{"formula": "diamond cubic Si", "sg": "Fd-3m", "case": "B–Si complex (B_Si–Si_i), charge 0, spin 1/2, about Cs symmetry, nucleus: Si with 4 Si at 2.33 to 2.36 Å, 3.25 Å from the atom with the most spin", "xc": "HSE06 hybrid DFT", "remark": "this charge is never the stable one; the isotropic part lacks core polarization", "smallest-magnitude principal value of the ²⁹Si hyperfine tensor [MHz]": -59.7, "intermediate-magnitude principal value of the ²⁹Si hyperfine tensor [MHz]": -60.6, "²⁹Si A-tensor eigenvalue of greatest magnitude [MHz]": -113}